Computed values

## RhPtZnGa (Pmmm)
r2SCAN+D3(BJ)-ATM results
remark: doubtful
average vF: 6.049 10⁵ m/s

## Cs2AuI (P4/mmm)
DD-RSH-CAM results
calculated VBM–CBM gap: 3.17 eV

## SnSi5 (I-4m2, No. 119)
mBJ results
orientationally averaged effective hole mass (harmonic average): 0.231 m_e

## In7N2P4As (R3m, No. 160), under uniaxial strain of -1.5% in the [11-20] direction
PBEsol results
volume: 22.6 A^3/atom

## Ag3As (Pm-3m, No. 221)
HSE06 results
volume: 31.1 A^3/atom

## PtNi5 (P-6m2, No. 187)
PBEsol results
DOS within ~0.2 eV of EF: 2.002 states/eV per atom
degree of spin polarisation around EF: -81.63 %
max. atomic spin moment ms: 0.728 μB

## MgMoSe4 (P2/c, No. 13)
PBEsol results
softest optical mode frequency at q = 0 (negative if unstable): 19.75 1/cm

## BaCu2O2 (I41/amd), at 6 GPa
HSE06 results
calculated VBM–CBM gap: 2.75 eV

## Cs3RbTeHI (I4mm, No. 107)
PBEsol results
mean electronic dielectric constant ε∞: 3.682
static refractive index n(0) averaged over directions: 1.919
optical anisotropy Δn (ne − no): -0.014

## BaInSnH (P3m1)
HSE06 results
calculated lowest direct band-gap energy E_dir: 0.865 eV

## Cs2Li2PtO4 (C2/m, No. 12)
SevenNet-0 (machine-learned potential) results
volume: 15.0 A^3/atom

## blue gold (AuIn2)
BEEF-vdW results
remark: without LO-TO splitting
highest optical phonon frequency at Γ: 100 1/cm